dangling bond on a Ga atom back-bonded to two As and one O, near the interface between Al₂O₃ and GaAs(001) terminated by Ga, 0.8 Å into the GaAs from interface 1, the upper cation-terminated (001) face of GaAs against Al2O3, total charge 0, reaction: Ga• + H2 → Ga-H + H; RPBE (remark: one path at one site in one model; not checked against measurements); reaction energy from isolated reactants to isolated products 1.71 eV
C_2O≡Si• near the interface of SiO₂ on 3C-SiC(001), 0.8 Å into the 3C-SiC from interface 1, total charge 0, reaction: Si• + HF → Si-F + H; HISS (remark: one path at one site in one model; not checked against measurements); reaction energy from isolated reactants to isolated products 0.32 eV
SiO₂ on a Si(001) substrate (model #2), Si dangling bond (backed by three Si, a centre of the Pb family) near the interface, 1.1 Å into the Si from interface 1, total charge 0, reaction: Si• + H2 → Si-H + H; r²SCAN+rVV10 (remark: one path at one site in one model; the same calculation in HSE06 missed its lab check); reaction energy from isolated reactants to isolated products 1.28 eV
Si dangling bond (Si₂O back-bonds) near the interface of SiO₂ with Si₀.₇₅Ge₀.₂₅(001) strained to the Si lattice, 0.7 Å into the Si0.75Ge0.25 from interface 2, total charge 0, reaction: Si• + HF → Si-F + H; r²SCAN (remark: one path at one site in one model; not checked against measurements); reaction energy from isolated reactants to isolated products 0.17 eV
silicon dangling bond back-bonded to three silicon atoms near the interface of HfO₂ with Si(001), 0.7 Å into the Si from interface 2, the lower (001) face of Si against HfO2, total charge 0, reaction: Si-H + HCl → Si-Cl + H2; r²SCAN+rVV10 (remark: one path at one site in one model; not checked against measurements); reaction energy from isolated reactants to isolated products -1.08 eV
•Si≡Si2O dangling-bond center close to the interface in HfO₂/nitrided SiO₂/Si(001), 0.4 Å into the Si from interface 1, the upper (001) face of Si against SiO2, total charge 0, reaction: Si• + H2 → Si-H + H; HSE (remark: one path at one site in one model; this method missed its lab check); reaction energy from isolated reactants to isolated products 0.90 eV
Si dangling bond (Si₂Ge back-bonds) near the interface of SiO₂ with Si₀.₅Ge₀.₅(001) strained to the Si lattice, 0.8 Å into the Si0.5Ge0.5 from interface 2, total charge 0, reaction: Si• + HF → Si-F + H; r²SCAN+rVV10 (remark: one path at one site in one model; not checked against measurements); reaction energy from isolated reactants to isolated products 0.25 eV